r²SCAN-L gives PdAl2 [Fm-3m] a formation enthalpy of -0.58 eV per atom. hybrid DFT (HSE06) gives Sr2RhAuN [P4/mmm] (remark: doubtful: it includes the strain energy of another functional's geometry) a formation enthalpy of -0.65 eV per atom. r²SCAN+SOC gives Ta₃Rh₅ [Amm2, no. 38] a formation enthalpy of -0.52 eV per atom. mBEEF predicts that Cd₂Hg₂ZnSe₅ [R3m, no. 160] (remark: doubtful: it includes the strain energy of another functional's geometry) has a formation enthalpy of -0.48 eV per atom. PET-MAD-S 1.6 (machine-learned potential) predicts that CsScBiH [P3m1, no. 156] has a formation enthalpy of -0.54 eV per atom. DFT (r2SCAN) predicts that TiIr₃O₈ [R3̄, no. 148] has a formation enthalpy of -1.41 eV per atom. r²SCAN+rVV10 gives Ti₂PdN [R3̄m, no. 166] a formation enthalpy of -1.30 eV per atom. PET-OMAD-S (machine-learned potential) predicts that Cd5SeTe4 [I-4] has a formation enthalpy of -0.41 eV per atom.